crystal  space group  case  functional  result
PbGe3  P3m1  -  rSCAN  softest optical mode frequency at q = 0 (negative if unstable) 34.78 cm^-1
NiAs-type PtBi  P63/mmc  -  revTPSS  DOS within ~0.2 eV of E<sub>F</sub> 0.451 states/eV per atom; Fermi velocity averaged over the Fermi surface 9.143 10⁵ m/s
Pd<sub>2</sub>SnGe  #31  -2% uniaxial strain parallel to [100]  DFT-LDA  DOS within ~0.2 eV of E<sub>F</sub> 0.232 states/eV per atom; elastic strain energy 1.224 meV/atom; stress along the uniaxial loading direction (positive for tension) -1.077 GPa
PrLaNi2Ge4  Immm  -  DFT (PBE)  enthalpy of formation -0.70 eV atom⁻¹